Computed values

ZrTiRu2Rh2Al2 in P4mm / HSE / crystallographic density Dx: 8.62 g/cm^3 / energy relative to the most stable decomposition products: 9 meV atom⁻¹
KMnCrO4F in Pna21 / r²SCAN / mean atomic volume: 16 Å³/atom
BaIn2P2 in P63/mmc / G0W0 with spin-orbit coupling / computed VBM–CBM gap: 0.8 eV
In3SbO6 in R-3, (0001) surface / r²SCAN / E_surf: 0.4 J/m²